Task: estimate the MACE-MPA-0 (machine-learned potential) result for MgPbSe2 in R3m.
Answer: lowest zone-centre optic mode frequency (negative when imaginary) 25.88 cm⁻¹

Task: estimate the r²SCAN result for K3TaO8 in I-42m (+1.5% biaxial strain in the (001) plane, other dimensions held).
Answer: lowest zone-centre optic mode frequency (negative when imaginary) 39.87 cm⁻¹, mean high-frequency relative permittivity 2.562, static refractive index n(0) averaged over directions 1.601 and signed birefringence (n$_ε$ − n$_ω$) 0.017

Task: estimate the PET-OMAD-S (machine-learned potential) result for ZrWN in P4/nmm.
Answer: lowest zone-centre optic mode frequency (negative when imaginary) 55.28 cm⁻¹

Task: estimate the LDA result for cubic antiperovskite Ca$_3$NSb.
Answer: lowest zone-centre optic mode frequency (negative when imaginary) 112.9 cm⁻¹

Q: What does GFN1-xTB (tight binding) give for Co3PdSi8 in Cmmm?
A: The lowest zone-centre optic mode frequency (negative when imaginary) is -50.93 cm⁻¹.

Q: What does PBEsol+D3(BJ) give for beta-InSe?
A: The lowest zone-centre optic mode frequency (negative when imaginary) is 22.75 cm⁻¹.

Q: What does WC give for an atomically thin sheet of MoSSe (+3% biaxial strain in its plane)?
A: The lowest zone-centre optic mode frequency (negative when imaginary) is 200.0 cm⁻¹.

Q: What does PET-OMat-S (machine-learned potential) give for Ca$_3$Ag$_3$PBi$_2$ in P$\bar{6}$?
A: The lowest zone-centre optic mode frequency (negative when imaginary) is 47.99 cm⁻¹.